Crystal; Space group; Functional; Modulus of rigidity [GPa]; E [GPa]
CsAlSe2; C2/c; DFT (r2SCAN); 7; 19
cubic AgMoO3; Pm-3m; DFT (r2SCAN); 82; 220
tetragonal Mg3Ni2; P42/mnm; DFT (r2SCAN); 28; 75
trigonal Sr2LaN2Cl; P-3m1; DFT (r2SCAN); 41; 104
triclinic GdBiV6O18; P1; DFT (r2SCAN); 19; 49
triclinic CsZn4Ga5Se12; P1; r2SCAN+rVV10; 24; 61
monoclinic MnIn15Te7Se16I; Cm; r2SCAN+rVV10; 11; 27
cubic Ra3AcHf2Zr2O12; Pn-3m; DFT (r2SCAN); 82; 211
K3TbBr6; P21/c; r2SCAN+rVV10; 6; 17
rhombohedral Ni4In3SnO12; R3; DFT (r2SCAN); 79; 207
rhombohedral AuSn2Se4; R-3m; r2SCAN+rVV10; 22; 56
orthorhombic KNaLa2Ag(BO3)3; Ima2; DFT (r2SCAN); 43; 111
hexagonal Li7BiSe2; P63/mmc; DFT (r2SCAN); 25; 60
triclinic ruthenium monophosphide; P-1; DFT (r2SCAN); 104; 269
cubic Sc3MoO6; Ia-3; r2SCAN+U; 78; 205
NiAs-type PtSn; P63/mmc; DFT (r2SCAN); 48; 130
orthorhombic In3BO6; Pnma; DFT (r2SCAN); 67; 177
LaMgNF2; P4/mmm; DFT (r2SCAN); 76; 188
orthorhombic In3AlO6; Pnma; DFT (r2SCAN); 62; 163
Hf3AgC2; P63/mmc; DFT (r2SCAN); 64; 168
B2 NiGa; Pm-3m; DFT (r2SCAN); 51; 140
orthorhombic KV2Mo2O8(AsO4); P212121; r2SCAN+rVV10; 31; 66
Co3Rh2Pd4; R-3m; DFT (r2SCAN); 84; 223
tetragonal GaAlTeO6; P42nm; DFT (r2SCAN); 130; 325